Simulation summary

| compound | space group | functional | result |
|---|---|---|---|
| SrAlRuO<sub>6</sub> | P312, no. 149 | r2SCAN shifted to the HSE06 gap | refractive index at 589 nm (across c) 1.66; refractive index at 589 nm (along c) 2.79 |
| RbAgHfS<sub>3</sub> | P2<sub>1</sub>/m, no. 11 | r2SCAN shifted to the HSE06 gap | refractive index at 589 nm (at 22° from a) 2.38; refractive index at 589 nm (along b) 2.67; refractive index at 589 nm (at 43° from c) 2.70 |
| AcPdIrO6 | P-31c | r2SCAN shifted to the HSE06 gap | refractive index at 589 nm (across c) 3.63; refractive index at 589 nm (along c) 4.33 |
| C<sub>15</sub>H<sub>12</sub>ClN<sub>3</sub>O | P-1, no. 2 | r2SCAN+rVV10 shifted to the HSE06 gap | refractive index at 589 nm (at 17° from a) 1.55; refractive index at 589 nm (at 15° from c) 2.01; refractive index at 589 nm (at 27° from b) 2.07 |